Calculations on Si on Hf's site near the interface of monoclinic HfO2(001) on amorphous SiO2 (3.9 Å into monoclinic HfO$_2$ from interface 1, site bonded to 7 O) with r²SCAN (remark: one site in one model; includes a wider rearrangement of the stack; involves a charge at which the stack's own anions bond to each other; the same calculation in HSE06 missed its lab check) yield a transition level above valence band of monoclinic HfO2 (+2/0) of 0.77 eV.